Computed values

monoclinic hafnium(IV) oxide (P2_1/c, monoclinic), H–O complex (H_i–O_i), spin-polarized, total moment 1 μB at charge state +2 and 0 μB at charge state +1, not the lowest-energy structure but a metastable one at charge state +1 by hybrid DFT (HSE06) (remark: the pair isn't bound at some charges; one charge is only metastable; from an extrapolated curve; such values missed their lab check) -> relaxation energy (charge +2, from the geometry of charge +1) 1.44 eV
c-boron monoarsenide, As-site vacancy (VAs), M_tot = 0 μ_B at q = +1, M_tot = 1 μ_B at q = 0 by HISS (remark: the same atoms are lower as another defect; such values missed their lab check) -> relaxation energy (charge +1, from the geometry of charge 0) 0.08 eV, Huang Rhys factor (charge +1, from the geometry of charge 0) 2.5, effective phonon energy (charge +1, along the +1/0 configuration coordinate) 31 meV, relaxation energy (charge 0, from the geometry of charge +1) 0.07 eV, Huang Rhys factor (charge 0, from the geometry of charge +1) 2.4, effective phonon energy (charge 0, along the +1/0 configuration coordinate) 31 meV
hafnium zirconate (Pc, monoclinic), Si at the Hf position (SiHf), spin-polarized, total moment 0 μB at charge state 0 and 1 μB at charge state -1, not the lowest-energy structure but a metastable one at charge state 0 by hybrid DFT (HSE06) (remark: such values missed their lab check) -> relaxation energy (charge 0, from the geometry of charge -1) 2.10 eV, Huang Rhys factor (charge 0, from the geometry of charge -1) 46, effective phonon energy (charge 0, along the 0/-1 configuration coordinate) 42 meV, effective phonon energy (charge -1, along the 0/-1 configuration coordinate) 26 meV
3C-SiC (F-43m), Sc on Si's site, net spin 0 μB at charge +1 and 1 μB at charge 0 by HISS (remark: the spin is unsure; may be a broken-symmetry spin state; such values missed their lab check) -> relaxation energy (charge +1, from the geometry of charge 0) 0.50 eV, Huang Rhys factor (charge +1, from the geometry of charge 0) 8.9, effective phonon energy (charge +1, along the +1/0 configuration coordinate) 51 meV, relaxation energy (charge 0, from the geometry of charge +1) 0.55 eV, Huang Rhys factor (charge 0, from the geometry of charge +1) 9.6, effective phonon energy (charge 0, along the +1/0 configuration coordinate) 52 meV
gallium monophosphide, Ga-site vacancy (VGa), M_tot = 1 μ_B at q = -2, M_tot = 0 μ_B at q = -3 by HISS (remark: such values missed their lab check) -> relaxation energy (charge -2, from the geometry of charge -3) 0.31 eV, Huang Rhys factor (charge -2, from the geometry of charge -3) 16, effective phonon energy (charge -2, along the -2/-3 configuration coordinate) 18 meV, relaxation energy (charge -3, from the geometry of charge -2) 0.36 eV, Huang Rhys factor (charge -3, from the geometry of charge -2) 19, effective phonon energy (charge -3, along the -2/-3 configuration coordinate) 19 meV
elemental silicon, Zn–C complex (Zn_Si–C_i), spin-polarized, total moment 0 μB at charge state 0 and 1 μB at charge state -1, not the lowest-energy structure but a metastable one at charge state -1 by HISS (remark: it has rearranged away from the named sites; the same atoms are lower as another defect; one charge would lose its carrier to a band; such values missed their lab check) -> relaxation energy (charge 0, from the geometry of charge -1) 0.11 eV, Huang Rhys factor (charge 0, from the geometry of charge -1) 9.2, effective phonon energy (charge 0, along the 0/-1 configuration coordinate) 11 meV, effective phonon energy (charge -1, along the 0/-1 configuration coordinate) 12 meV, emission width at 0 K (hole capture at charge -1) 0.08 eV
wurtzite ZnO (P63mc), N on O's site next to a vacancy of Zn, net spin 2 μB at charge +1 and 1 μB at charge 0, in a metastable form at charge +1 by hybrid DFT (HSE06) (remark: one charge is never the lowest (negative U); from an extrapolated curve; such values missed their lab check) -> relaxation energy (charge 0, from the geometry of charge +1) 1.49 eV, Huang Rhys factor (charge 0, from the geometry of charge +1) 42
In3AlAs4 (P-43m, cubic), Pt at the In position (PtIn), atomically ordered alloy by r²SCAN+rVV10 with HSE06 band edges (remark: unreliable, as a larger cell changes the relaxation energy greatly) -> relaxation energy (hole capture at charge -1) 0.19 eV, mean phonon energy (hole capture at charge -1) 18 meV